| Formula | Symmetry | Functional | Result | lab value |
|---|---|---|---|---|
| monoclinic Hg11Cd12CrO24 | Cm | r²SCAN | volumetric mass density 8.47 g/cm³; decomposition energy (negative if stable) 85 meV atom⁻¹; energy of cohesion 2.74 eV/atom | - |
| triclinic MgCo4P12O36 | P1 | r²SCAN | volumetric mass density 3.28 g/cm³; decomposition energy (negative if stable) 18 meV atom⁻¹; energy of cohesion 5.24 eV/atom; D(EF) 0.39 per eV per atom | - |
| orthorhombic Pb5Zr2Ti3O15 | Pmm2 | r²SCAN | volumetric mass density 7.76 g/cm³; decomposition energy (negative if stable) 27 meV atom⁻¹; energy of cohesion 5.88 eV/atom | - |
| fcc Mg | - | r2SCAN+rVV10 | volumetric mass density 1.78 g/cm³; decomposition energy (negative if stable) 19 meV atom⁻¹; energy of cohesion 1.80 eV/atom; D(EF) 0.43 per eV per atom | Mg (HCP, P63/mmc): density 1.74 g/cm³ (298 K); Mg (P63/mmc): cohesive energy 150 kJ/mol (heat of atomization) |
| orthorhombic MgGeN2 | Pna21 | r²SCAN | volumetric mass density 4.41 g/cm³; decomposition energy (negative if stable) -257 meV atom⁻¹; energy of cohesion 4.51 eV/atom | density 4.41 g/cm³ (X-ray density, X-ray powder diffraction) |
| Sr2Zn3As2O2 | I4/mmm | r²SCAN | volumetric mass density 5.81 g/cm³; decomposition energy (negative if stable) -4 meV atom⁻¹; energy of cohesion 3.65 eV/atom | - |
| orthoenstatite-type MgGeO3 | - | r²SCAN | volumetric mass density 4.27 g/cm³; decomposition energy (negative if stable) 6 meV atom⁻¹; energy of cohesion 5.17 eV/atom | MgGeO3 (ilmenite, R-3): density 4.97 g/cm³ |
| monoclinic La3RuSn | Pm | r²SCAN | volumetric mass density 6.90 g/cm³; decomposition energy (negative if stable) 26 meV atom⁻¹; energy of cohesion 4.88 eV/atom; D(EF) 0.66 per eV per atom | - |
| SrCaLaBiO6 | Pc | r2SCAN+rVV10 | volumetric mass density 6.44 g/cm³; decomposition energy (negative if stable) -26 meV atom⁻¹; energy of cohesion 5.51 eV/atom | - |
| tetragonal Ba3Ho2O5Cl2 | I4/mmm | r²SCAN | volumetric mass density 6.15 g/cm³; decomposition energy (negative if stable) -4 meV atom⁻¹ | - |
| hexagonal Pu2Ga | P63/mmc | r²SCAN | volumetric mass density 12.65 g/cm³; decomposition energy (negative if stable) 41 meV atom⁻¹; energy of cohesion 3.51 eV/atom; D(EF) 0.94 per eV per atom | - |
| orthorhombic ScNbNi6 | Pmm2 | r²SCAN | volumetric mass density 8.29 g/cm³; decomposition energy (negative if stable) 31 meV atom⁻¹; energy of cohesion 5.11 eV/atom; D(EF) 0.47 per eV per atom | - |
| monoclinic Pd5Te8Se2 | Cm | r2SCAN+rVV10 | volumetric mass density 8.05 g/cm³; decomposition energy (negative if stable) 5 meV atom⁻¹; energy of cohesion 3.52 eV/atom; D(EF) 0.43 per eV per atom | - |
| Ti8O13 | R-3 | r²SCAN | volumetric mass density 4.08 g/cm³; decomposition energy (negative if stable) 29 meV atom⁻¹; energy of cohesion 6.73 eV/atom | - |
| Ca2Pd2Ag | Immm | r²SCAN | volumetric mass density 6.11 g/cm³; decomposition energy (negative if stable) -36 meV atom⁻¹; energy of cohesion 3.66 eV/atom; D(EF) 0.30 per eV per atom | - |
| La2PdSb2 | P63mc | r2SCAN+rVV10 | volumetric mass density 7.18 g/cm³; decomposition energy (negative if stable) 1 meV atom⁻¹; energy of cohesion 5.06 eV/atom; D(EF) 0.11 per eV per atom | - |